First-principles data

When the gas-phase silylation Ru(acac)2(CO)2 + SiH4 → Ru(SiH3)(acac)(CO)2 + Hacac (Hacac: acetylacetone (enol), acac: acetylacetonate) is calculated with transition-state theory with Eckart tunneling on PW6B95-D3(BJ)//ωB97X-D3(BJ) (remark: not checked against measurements; part of the path wasn't followed, so the barrier may be higher), the log10 of the rate constant in cm³ molecule⁻¹ s⁻¹ (100 °C, high-pressure limit) is -27.0, the log10 of the rate constant in cm³ molecule⁻¹ s⁻¹ (200 °C, high-pressure limit) is -24.1, the log10 of the rate constant in cm³ molecule⁻¹ s⁻¹ (300 °C, high-pressure limit) is -22.2 and the log10 of the rate constant in cm³ molecule⁻¹ s⁻¹ (400 °C, high-pressure limit) is -20.8.

When Al–Ti vacancy pair in titanium trialuminide (I4/mmm, no. 139) (Al3Ti-type structure) is calculated with RPBE (remark: not checked against measurements), the binding energy (positive if they attract) (Al vacancy and Ti vacancy) is 0.33 eV.

When an In atom (with a share of the trapped electrons; neighbours O at 2.06, 2.15 and 2.23 Å; nearest metal Ga at 2.57 Å; 3.79 Å from the defect) at interstitial H (charge -1; as a hydroxyl; nearest metals Zn at 2.6 Å, Zn at 2.7 Å, Zn at 2.8 Å, In at 2.9 Å and In at 3.3 Å) in amorphous InGaZnO4 quenched at 270 K/ps is calculated with r2SCAN (remark: not checked against measurements; a learned potential made the glass; metals trap two of the electrons, and in HSE06 such forms are almost never as stable as charge +1; includes a lasting rearrangement of the glass; without the cell's charged background, about 0.2 eV higher per unit of positive charge; with the core hole its sign may differ), the initial-state In 1s binding-energy shift (relative to its element's mean in the defect-free film) is 0.17 eV and the initial-state In 1s binding-energy shift (relative to the same atom without the defect) is 0.22 eV.

We ran r2SCAN on HSE06 geometries on interstitial Mo in monoclinic HfO2 (P21/c) (charge +3, spin 1/2, about C1 symmetry, nucleus: O with 1 Mo at 2.09 Å, 3 Hf at 2.10 to 2.28 Å and 1 O at 2.40 Å, 2.09 Å from the atom with the most spin) and found that its quadrupole coupling eQVzz/h of ¹⁷O is -3.45 MHz and its net spin on the atom (in its Voronoi cell) is 0.032 electrons.

When Ge–Si oxidation by H2O2(aq) in SiGe modeled as the Ge(SiH3)3-SiH3 cluster (extra explicit H2O: 3, etchant: 1 mol/L, path: alternative to lowest found, mechanism: multistep oxidation) is calculated with r2SCAN-D4/SMD//B3LYP-D4 (remark: this method missed its lab check; ωB97M-V's barriers for Ge and SiGe are far above those from measured etch rates), the Gibbs energy barrier at 25 °C (largest rise from the reactants or any minimum reached first) is 88.7 kJ/mol.

When tetragonal (P42/nmc) Hf0.5Zr0.5O2 with Y on 6.25% of the cation sites, Ce on 3.12% of the cation sites and compensating vacancies on 1.56% of the O sites (stress-free, one quasi-random Zr15Hf14Y2CeO63 cell) is calculated with HSE06 (remark: not checked against measurements), the calculated band gap (counting any defect levels) is 4.09 eV.

When an As atom (bonded to 2 Ga at 2.46 Å and 1 In at 2.67 Å; 2.5 Å from the defect's centre; 0.5 Å into the In0.5Ga0.5As from the interface) at a Ga dangling bond (backed by three As) (charge +1; 1.3 Å into the In0.5Ga0.5As from the interface) in a stack of Al2O3-covered In0.5Ga0.5As(110) is calculated with HSE06 ΔSCF (remark: atoms' shifts narrowly missed their lab check; one small model of the interface; the alloy is an ordered stand-in), the core-level As 3d binding-energy shift (relative to the same atom without the defect) is 0.57 eV.

When the reaction Ru(tmm)(CO)3 → C7H5O3Ru* + H* (by C-H scission; Ru(tmm)(CO)3 = tricarbonyl(trimethylenemethane)ruthenium) at a full inhibitor layer of isopropanol (bound by iPrOH → C3H7O* + ½ H2; 3.8 per nm²) on Ru(0001) (clean surface) (cell footprint 1.57 nm²) is calculated with r2SCAN+rVV10, the Bader charge of the reacting C atom at the transition state is -0.39 e and the Bader charge of the reacting H atom at the transition state is -0.03 e.

We ran r2SCAN on polar orthorhombic (Pca21) ZrO2 with Si on 6.25% of the cation sites ((001) film at -3% biaxial strain, one quasi-random Zr30Si2O64 cell) (remark: not checked against measurements) and found that its lattice constant a is 5.168 Å, its lattice constant b is 4.908 Å and its lattice constant c is 5.179 Å.

When substrate-free 1L h-BN with one adsorbed Pd atom is calculated with HSE06, the most stable charge with Fermi level in mid gap is 0.00 e, the highest stable charge is 1 e and the lowest stable charge is -1 e.

We ran transition-state theory on rev-vdW-DF2//r2SCAN+rVV10 on the reaction RuO4 → RuO4* (between the inhibitors) at a full inhibitor layer of acetylacetone (enol) (bound by Hacac → C5H7O2* + ½ H2; 3.4 per nm²) on TiN (100), bare (lateral cell area 1.78 nm², under 10 Pa of gas) (remark: not checked against measurements; each molecule is taken to wait as the bound ion; from a constrained structure, not a true saddle; its electronic state is in doubt; the adsorbed precursor is ionized, so this holds only at about one per cell; the top may be a constrained point on the way into the layer; with estimated vibrations) and found that its Arrhenius activation energy of the reaction from the adsorbed state (250 °C) is 1.14 eV and its log10 of the rate constant of the reaction from the adsorbed state in s⁻¹ (250 °C) is 1.1.

We ran B2GP-PLYP-D3(BJ)//ωB97X-D3(BJ) on gaseous MoO2 (name: molybdenum dioxide) (remark: this method's mean absolute error is over its lab check's limit; spin-contaminated) and found that its adiabatic ionization energy is 8.60 eV.

When Br substituted for one Ta atom 3.7 Å beneath the N-terminated (10-11) surface of ε-TaN (Br moves off-site on relaxation) is calculated with BEEF-vdW on rescaled rev-vdW-DF2 geometries (remark: the same calculation in rev-vdW-DF2 missed its lab check on pure metals; metastable, as a structure with a displaced host atom lies over 1 eV lower), the substitution energy (Br taken from gaseous HBr minus ½ H2, Ta returned to solid Ta) is 8.92 eV.

When the reaction N-H* + MoF6 → N-MoF5* + HF on AlN(0001), with NH2 on three in four of the top Al atoms and NH3 on the rest (1.00 nm² cell, gas at 10 Pa) is calculated with transition-state theory on r2SCAN+rVV10 (remark: this method missed its lab check on sticking probabilities; a lower path may exist; a proton moves first, over the path's highest saddle; includes a surface proton's move; other bonds change too; the polar slab has an unscreened field), the Arrhenius activation energy of the reaction from the adsorbed state (250 °C) is 0.45 eV, the log10 of the prefactor of the reaction from the adsorbed state in s⁻¹ (250 °C) is 13.4 and the log10 of the rate constant of the reaction from the adsorbed state in s⁻¹ (250 °C) is 9.0.

We ran r2SCAN on a Zn atom (bonded to 4 O; 3.78 Å from the defect) at an O vacancy holding two H (charge +2; as one H on metal and a hydroxyl; the missing O was bonded to 1 In and 3 Zn; nearest metals Zn at 2.0 Å, Zn at 2.0 Å, In at 2.1 Å, Zn at 2.4 Å and Zn at 3.6 Å) in amorphous In-Ga-Zn oxide (In:Ga:Zn = 1:1:2) (remark: not checked against measurements; a learned potential made the glass; without the cell's charged background, about 0.2 eV higher per unit of positive charge; with the core hole its sign may differ) and found that its initial-state Zn 1s binding-energy shift (relative to its element's mean in the defect-free film) is 0.11 eV and its initial-state Zn 1s binding-energy shift (relative to the same atom without the defect) is 0.02 eV.

When gaseous Mo(CNMe) (name: (methyl isocyanide)molybdenum) is calculated with r2SCAN-D4//ωB97X-D3(BJ) (remark: a ground state's spin is unsure), the vertical ionization energy is 6.54 eV.